Simulation summary

Within r²SCAN+rVV10, CdAlSbSe (R3m) (temperature: 300 K) is found to have a size of cubic forces relative to harmonic forces in per cent for classical thermal motion of 19, a percent of heat-carrying phonon scattering due to four-phonon processes of 20 and a percentage contribution of tunneling to thermal conductivity of 1.